When Mg6Ge2Si (Immm) is calculated with DD-r²SCANH with spin-orbit coupling, the lowest direct band-to-band transition energy minus band gap in DD-r2SCANH is 0.31 eV.
When Sr3Ge4P6 (P2_1/m) is calculated with DD-r²SCANH with spin-orbit coupling, the lowest direct band-to-band transition energy minus band gap in DD-r2SCANH is 0.12 eV.
We ran DD-r²SCANH with spin-orbit coupling on Li2MgGeO4 (Pc) and found that its lowest direct band-to-band transition energy minus band gap in DD-r2SCANH is 0.00 eV.
We ran DD-r²SCANH with spin-orbit coupling on CuAlSnSe4 (I-4) and found that its lowest direct band-to-band transition energy minus band gap in DD-r2SCANH is 0.00 eV.
We ran DD-r²SCANH with spin-orbit coupling on Si2Se (Imma) and found that its lowest direct band-to-band transition energy minus band gap in DD-r2SCANH is 0.00 eV.
When orthorhombic LaYO3 is calculated with DD-r²SCANH with spin-orbit coupling, the lowest direct band-to-band transition energy minus band gap in DD-r2SCANH is 0.02 eV.
When B4 MgSe is calculated with DD-r²SCANH with spin-orbit coupling, the lowest direct band-to-band transition energy minus band gap in DD-r2SCANH is 0.00 eV.